Computed values

With B3LYP-D4/C-PCM, we obtain for the aqueous cleavage of the Ti-N bond of Ti(OOH)(OH)2-NHTi(OH)3 (a cluster model of titanium nitride in peroxide) by OH⁻ (3 further explicit waters, etchant at 1 mol/L, hydrolysis) (remark: this method missed its lab check; the metal has fewer neighbors than in many solids, so may react far more easily than its film; the metal may hold too few waters; ωB97M-V's barriers on metals are below measured ones; forms with a further bridge, which can be much lower, were left out) a Gibbs free energy increase at 25 °C between the two points that define the ωB97M-V barrier of 20.8 kJ mol⁻¹.